When Zn2SnO4 (P4122) with Zr on 6.25% of the Zn sites (1.5×10²¹ cm⁻³) (periodic array of neutral dopants, site beside 6 O, at the undoped r2SCAN lattice, site symmetry 2, no spin-orbit coupling) is calculated with TASK on r²SCAN geometries (remark: not checked against measurements; another form is close in energy, and other methods may prefer it), the doping-induced shift of the lowest sublevel of the split valence band edge is -0.433 eV, the lowest-sublevel spectral weight of the split valence band edge Ev is 10 %, the energy shift upon doping of the second-lowest component of the split valence band maximum is -0.117 eV, the SW of the 2nd-lowest VBM sublevel is 45 %, the doping-induced shift of the third-lowest level into which the valence band edge splits is 0.032 eV and the spectral weight of the third-lowest level into which the valence band edge splits is 28 %.

When Si_Zn-doped MgZnO2 (Pmc21) at 12.5% site fraction, 2.6×10²¹ Si/cm³ (ordered alloy, periodic array of neutral dopants, at the undoped r2SCAN lattice, site symmetry m, no spin-orbit coupling) is calculated with HSE06 on r²SCAN geometries (remark: not checked against measurements; the host is distorted throughout the cell; the valence band edge is ill-defined), the doping-induced shift of the lowest sublevel of the split valence band edge is -0.446 eV, the lowest-sublevel spectral weight of the split valence band edge Ev is 16 %, the energy shift upon doping of the second-lowest component of the split valence band maximum is -0.030 eV and the SW of the 2nd-lowest VBM sublevel is 46 %.

We ran LAK on r²SCAN geometries on ZnO:V (P6₃mc) with [V] = 5.9×10²⁰ cm⁻³ (1.39% of Zn sites) (periodic array of neutral dopants, at the undoped r2SCAN lattice, no spin-orbit coupling) (remark: not checked against measurements) and found that its energy shift on doping of the lowest component of the split valence band maximum in the majority-spin channel is -0.286 eV, its majority-spin spectral weight of the lowest VBM sublevel is 12 %, its shift due to doping of the second-lowest majority-spin level arising from the splitting of the valence band maximum (VBM) is 0.010 eV and its 2nd-lowest Ev sublevel spectral weight (majority spin) is 82 %.

When Pb-doped 3C-SiC (F-43m, 7.6×10²⁰ cm⁻³, 1.56% of Si sites substituted) (periodic array of neutral dopants, at the undoped r2SCAN lattice, no spin-orbit coupling) is calculated with LAK on r²SCAN geometries (remark: not checked against measurements), the doping-induced shift of the lowest sublevel of the split valence band edge is -0.311 eV, the lowest-sublevel spectral weight of the split valence band edge Ev is 15 %, the energy shift upon doping of the second-lowest component of the split valence band maximum is 0.059 eV and the SW of the 2nd-lowest VBM sublevel is 82 %.

When 2H-MoTe2 (P63/mmc) with N on 1.56% of the Te sites (4.1×10²⁰ cm⁻³) (bulk layered crystal, periodic array of neutral dopants, at the undoped r2SCAN+rVV10 lattice, no spin-orbit coupling) is calculated with r²SCAN on r²SCAN+rVV10 geometries (remark: not checked against measurements; its carriers are neither clearly free nor bound; the valence band edge is ill-defined), the ΔE on doping, lowest split VBM level (minority spin) is -0.245 eV, the spectral weight of the lowest sublevel of the split VB edge for minority spin is 43 %, the doping-induced valence-band-edge shift ΔEv for the second-lowest split component (minority spin) is 0.283 eV and the minority-spin spectral weight of the second-lowest level of the split valence band edge is 52 %.

We ran TASK on r²SCAN geometries on Be-doped 4H-SiC (P6₃mc, 3.0×10²¹ cm⁻³, 6.25% of Si sites substituted) (periodic array of neutral dopants, site beside 4 C (hexagonal), at the undoped r2SCAN lattice, site symmetry 3m, no spin-orbit coupling) (remark: not checked against measurements; another form is close in energy, and other methods may prefer it; its carriers are neither clearly free nor bound; the valence band edge is ill-defined) and found that its ΔE on doping, lowest split VBM level (minority spin) is -0.250 eV, its spectral weight of the lowest sublevel of the split VB edge for minority spin is 48 %, its doping-induced valence-band-edge shift ΔEv for the second-lowest split component (minority spin) is 0.704 eV and its minority-spin spectral weight of the second-lowest level of the split valence band edge is 49 %.

When ZnO (space group P6_3mc) doped with 5.9×10²⁰ cm⁻³ of H replacing 1.39% of the O atoms (periodic array of neutral dopants, at the undoped r2SCAN lattice, no spin-orbit coupling) is calculated with TASK on r²SCAN geometries (remark: not checked against measurements), the doping-induced shift of the lowest sublevel of the split valence band edge is -0.285 eV, the lowest-sublevel spectral weight of the split valence band edge Ev is 11 %, the energy shift upon doping of the second-lowest component of the split valence band maximum is 0.011 eV and the SW of the 2nd-lowest VBM sublevel is 83 %.

We ran TASK on r²SCAN geometries on BAs (F-43m) at 6.25% Cd occupancy of the B site (2.3×10²¹ Cd atoms per cm³) (periodic array of neutral dopants, at the undoped r2SCAN lattice, no spin-orbit coupling) (remark: not checked against measurements) and found that its doping-induced shift of the lowest sublevel of the split valence band edge is -1.283 eV, its lowest-sublevel spectral weight of the split valence band edge Ev is 23 %, its energy shift upon doping of the second-lowest component of the split valence band maximum is 0.572 eV and its SW of the 2nd-lowest VBM sublevel is 70 %.